Simulation summary

We ran B3LYP-D4/C-PCM on the fourth transition state in the aqueous cleavage of the Ge-O bond of GeF3-OSiH3 (a cluster model of SiGe's oxide) by HF (3 further explicit waters, etchant at 1 mol/L, associative path; at this point: H transfer) and found that its Ge–O(leaving group) distance is 2.038 Å and its abs(ν_imag) is 470 cm-1.
We ran r²SCAN+rVV10 on the reaction Ru(EtCp)2 → C14H17Ru* + H* (by C-H scission; Ru(EtCp)2 = bis(ethylcyclopentadienyl)ruthenium) at a full inhibitor layer of ethanol (bound by EtOH → C2H5O* + ½ H2; 4.7 per nm²) on bare Cu(111) surface (slab cell with a surface area of 1.48 nm²) (remark: not checked against measurements; an unconfirmed saddle; the inhibitors move aside, over an unknown barrier) and found that its transition-state energy relative to the separated reactants is 1.06 eV, its energy barrier with respect to the adsorbed state is 1.64 eV and its transition-state destabilization by the inhibitor (positive if raised), inhibited minus uninhibited surface at their respective best sites is 1.11 eV.
When Al on the Hf sublattice paired with a missing O atom at the 180° ferroelectric domain wall on (010) in polar orthorhombic (Pca2₁) HfO2 (with tetragonal displacements continuing across the wall and no slip of the polar layers, defect associate of charge +1 occupying (0, 0, 0) and (0.25, -0.25, -0.25) in reduced coordinates of the nonpolar parent, 3-fold coordinated oxygen site, 53 Å² of wall per associate) is calculated with LDA on r²SCAN+rVV10 geometries (remark: not checked against measurements; uncorrected for its images' field, which can attract the wall), the Eb to the domain wall (positive if attractive) is 0.329 eV and the absolute difference in defect energy between the two domains is 0.033 eV.
We ran r²SCAN ΔSCF on r²SCAN+rVV10 geometries on an O atom (in ClMoO2; bonded to Mo) of the adsorbed product of the step MoO2Cl2 → MoO2Cl* + Cl* on bare Ge(100) slab with p(2×2) dimer buckling (coverage = 0.78/nm2) (remark: not checked against measurements; the product may have lower forms) and found that its initial-state O 1s chemical shift referenced to Mo-bonded O in the free MoO2Cl2 molecule is -0.30 eV.
We ran HSE06 on r²SCAN+rVV10 geometries on a vacuum-separated ZrO2 (001) slab containing 4 cation planes and constructed from the non-centrosymmetric orthorhombic structure (space group Pca2_1) (polar c axis, 1 O²⁻ moved from the negative face to the positive face per 1×2 surface supercell of 53 Å²) (remark: not checked against measurements; it may have no barrier to the lower form; only metastable; the k-mesh can miss a band edge) and found that its ionization potential E_vac − E_VBM at the positively polarized surface is 7.15 eV, its ionization potential of the negatively polarized surface is 8.04 eV, its electron affinity E_vac − EC on the side with positive bound polarization charge is 2.86 eV, its electron affinity χ of the negatively poled surface is 3.75 eV and its computed band gap (counting any surface states) is 4.3 eV.
We ran transition-state theory on rev-vdW-DF2//r²SCAN+rVV10 on the reaction RuO2(OH)(μ-O)* + H2 → RuHO2(μ-O)* + H2O on methylated amorphous SiO2 (a model of SiOCH), with 2.8 Si-CH3 and 1.4 OH per nm², carrying the product of C-H* + RuO4 → C-(RuO4·H)* (lateral cell area 1.45 nm², under 10 Pa of gas) (remark: not checked against measurements; one patch of a glass that a learned potential made; the slab may have a lower form; with estimated vibrations) and found that its log10 of the net rate per site in s⁻¹ at 150 °C, for this reaction in the absence of competing ones is -13.3, its log10 of the net rate per site in s⁻¹ at 250 °C, for this reaction in the absence of competing ones is -10.2, its log10 of the net rate per site in s⁻¹ at 350 °C, for this reaction in the absence of competing ones is -8.2 and its log10 of the net rate per site in s⁻¹ at 450 °C, for this reaction in the absence of competing ones is -6.7.
When the reaction Ti(N(CH3)2)2Cp(NH)* → Ti(N(CH3)2)2(Cp)* + NH* on N/Ti-terminated TiN(100) is calculated with harmonic transition-state theory on optB88-vdW//rev-vdW-DF2 (remark: the same calculation in rev-vdW-DF2 missed its lab check on barriers; only an estimate, as no saddle converged), the log₁₀ of the forward rate constant kf (s⁻¹) at 200 °C is -6.6, the log₁₀ of the forward rate constant kf (s⁻¹) at 300 °C is -3.3, the log₁₀ of the forward rate constant kf (s⁻¹) at 400 °C is -1.0 and the base-10 logarithm of the per-site reverse rate constant in s⁻¹ at 300 °C and unit coverages is 3.3.
When an O atom (bonded to 3 In; 3.75 Å from the defect) at interstitial H (charge +1; as a hydroxyl; nearest metals In at 2.9 Å, In at 2.9 Å, In at 2.9 Å, In at 3.1 Å and In at 3.1 Å) in In2O3 (amorphous) is calculated with HSE06 on r²SCAN geometries (remark: such values missed their lab check; a learned potential made the glass), the ¹⁷O QCC (C_Q) is 6.19 MHz.
We ran r²SCAN+rVV10//rev-vdW-DF2 on SiBr3CH3(ads) → SiBr2CH3(ads) + Br(ads) on Si-terminated tetragonal WSi2(112) (remark: not checked against measurements) and found that its ΔE_rxn (species adsorbed separately) is -1.64 eV.
When CH2NH2(a) → CH2NH(a) + H(a) on CoAl(110)-Al/Co is calculated with RPBE//rev-vdW-DF2 (remark: not checked against measurements), the ΔE_rxn (species adsorbed separately) is -0.62 eV.
We ran r2SCAN meta-GGA on a vacant O site with 2 N occupying 2 adjacent O sites, near the amorphous Al2O3/amorphous InGaZnO4 interface (5.1 Å into the a-Al2O3 from interface 1) (remark: one site in one model; a metastable level in HSE06; the glass itself may hold the carrier; the defect moves or rebonds away from this site; includes a wider rearrangement of the stack; the same calculation in HSE06 missed its lab check) and found that its defect level (+2/+1) above EV of a-InGaZnO4 is 1.31 eV and its defect level (+1/0) above EV of a-InGaZnO4 is 1.19 eV.
When an In atom (neighbours O at 2.07, 2.10, 2.18, 2.24 and 2.26 Å; nearest metal Ga at 3.08 Å; 3.68 Å from the defect) at interstitial H (charge +1; as a hydroxyl; nearest metals Ga at 2.3 Å, Ga at 2.5 Å, In at 2.7 Å, In at 3.1 Å and In at 3.3 Å) in amorphous indium-gallium oxide (2:1 In:Ga) is calculated with HSE06 on r²SCAN geometries (remark: such values missed their lab check, which had only other elements; a learned potential made the glass; includes a lasting rearrangement of the glass), the C_Q (e²qQ/h) of ¹¹⁵In is 181 MHz and the quadrupolar asymmetry is 0.36.